Computed values

tetragonal LiBO2, element: Li, temperature: 1000, vacancies: 2 / PET-MAD, by classical dynamics / log10 Li self-diffusivity (or upper limit) in MD simulations with a universal machine-learned force field at T = 1000 K and 2% Li-site vacancy concentration -5.68 cm²/s / base-10 logarithm of the lithium ion conductivity (or its upper limit) at 1000 K with 2% vacancies on the lithium sublattice from molecular dynamics using a universal machine-learning potential -0.55 S/cm / Arrhenius barrier E_act for Li diffusion at a vacancy fraction of 2% on Li sites, by MD with a universal ML force field 0.26 eV